{"compound": "C8H4N8Tl2", "space_group": "C2/c, #15", "method": "r2SCAN+rVV10", "hole mass (at 15° from the normal to the ab plane) [m_e]": 3.0, "hole mass (along b) [m_e]": 3.9, "hole mass (at 15° from a) [m_e]": 16}
{"compound": "HfSnO4", "space_group": "I-4m2, #119", "method": "DFT (r2SCAN)", "hole mass (in the ab plane) [m_e]": 3.5, "hole mass (along c) [m_e]": 4.1}
{"compound": "Na2MnZr2Te6", "space_group": "C2/m, #12", "method": "r2SCAN+rVV10", "hole mass (along b) [m_e]": 0.36, "hole mass (along a) [m_e]": 0.46, "hole mass (normal to the ab plane) [m_e]": 7.0}
{"compound": "C17H17BrO5", "space_group": "P21", "method": "r2SCAN+rVV10", "hole mass (at 2° from c) [m_e]": 25, "hole mass (along b) [m_e]": 30}
{"compound": "K2Sn3Br8", "space_group": "C2/m, #12", "method": "r2SCAN+rVV10", "hole mass (along b) [m_e]": 1.9, "hole mass (at 3° from a) [m_e]": 4.3, "hole mass (at 3° from the normal to the ab plane) [m_e]": 8.6}
{"compound": "CsTcHBr6", "space_group": "P-1, #2", "method": "r2SCAN+rVV10", "hole mass (at 13° from [01−1]) [m_e]": 2.0, "hole mass (at 9° from [011]) [m_e]": 2.5, "hole mass (at 11° from the normal to the bc plane) [m_e]": 5.9}
{"compound": "C7H5CdN3S2", "space_group": "P21/c, #14", "method": "r2SCAN+rVV10", "hole mass (along b) [m_e]": 4.9, "hole mass (at 25° from the normal to the bc plane) [m_e]": 7.4, "hole mass (at 4° from [10−1]) [m_e]": 23}
{"compound": "Eu2(SO4)3", "space_group": "R-3c, #167", "method": "DFT (r2SCAN)", "hole mass (in the ab plane) [m_e]": 11, "hole mass (along c) [m_e]": 8.8}
{"compound": "KLuCoO3", "space_group": "Cmcm, #63", "method": "r2SCAN+U", "hole mass (along c) [m_e]": 1.6, "hole mass (along a) [m_e]": 1.7}
{"compound": "Li2CaNiH8", "space_group": "P-3m1, #164", "method": "DFT (r2SCAN)", "hole mass (in the ab plane) [m_e]": 0.41, "hole mass (along c) [m_e]": 1.2}
{"compound": "K2TbErSe4", "space_group": "P2/m, #10", "method": "r2SCAN+rVV10", "hole mass (along b) [m_e]": 0.50, "hole mass (along a) [m_e]": 0.50, "hole mass (normal to the ab plane) [m_e]": 3.0}
{"compound": "RbHfSe3", "space_group": "C2/m, #12", "method": "r2SCAN+rVV10", "hole mass (along b) [m_e]": 0.36, "hole mass (at 24° from the normal to the ab plane) [m_e]": 0.50}
{"compound": "VB2O4", "space_group": "C2/c", "method": "r2SCAN+U", "hole mass (at 5° from c) [m_e]": 4.0, "hole mass (at 5° from the normal to the bc plane) [m_e]": 15, "hole mass (along b) [m_e]": 15}
{"compound": "ZrSeS", "space_group": "P3m1, #156", "method": "r2SCAN+rVV10", "hole mass (in the ab plane) [m_e]": 0.58, "hole mass (along c) [m_e]": 0.60}
{"compound": "GaRhO3", "space_group": "Cmc21, #36", "method": "r2SCAN+rVV10", "hole mass (along c) [m_e]": 1.2, "hole mass (along a) [m_e]": 2.7, "hole mass (along b) [m_e]": 18}
{"compound": "KPdPuS3", "space_group": "Cmcm, #63", "method": "DFT (r2SCAN)", "hole mass (along a) [m_e]": 0.72, "hole mass (along c) [m_e]": 2.2}
{"compound": "Pb2NiPuO8", "space_group": "Cmmm", "method": "r2SCAN+U", "hole mass (along b) [m_e]": 3.7, "hole mass (along a) [m_e]": 4.0, "hole mass (along c) [m_e]": 4.4}
{"compound": "Sr3LaTa3O12", "space_group": "R3m, #160", "method": "DFT (r2SCAN)", "hole mass (in the ab plane) [m_e]": 3.2, "hole mass (along c) [m_e]": 4.0}
{"compound": "C10H14CdN4O4", "space_group": "P-1, #2", "method": "r2SCAN+rVV10", "hole mass (along a) [m_e]": 1.6}
{"compound": "Cs3Er2NpS6", "space_group": "C2/m", "method": "r2SCAN+rVV10", "hole mass (along b) [m_e]": 3.8, "hole mass (along a) [m_e]": 10}
{"compound": "Cs3LiCr2Br9", "space_group": "P-3m1, #164", "method": "r2SCAN+U+rVV10", "hole mass (in the ab plane) [m_e]": 1.9, "hole mass (along c) [m_e]": 3.1}
{"compound": "TlLaBr", "space_group": "P-3m1", "method": "r2SCAN+rVV10", "hole mass (in the ab plane) [m_e]": 0.62, "hole mass (along c) [m_e]": 1.3}
{"compound": "Sr2(PO4)I", "space_group": "P21/c, #14", "method": "DFT (r2SCAN)", "hole mass (along b) [m_e]": 0.62, "hole mass (along c) [m_e]": 6.2}
{"compound": "C2H12ClNNa2O8P2", "space_group": "P21/m", "method": "r2SCAN+rVV10", "hole mass (along b) [m_e]": 12, "hole mass (at 2° from the normal to the bc plane) [m_e]": 20}